DFT (r2SCAN) predicts that W2Mo9 (C2/m) has a bulk modulus of 282 GPa.

r²SCAN+rVV10 predicts that PuCsS2 (R-3m) has a net moment of 1.25 μB per atom.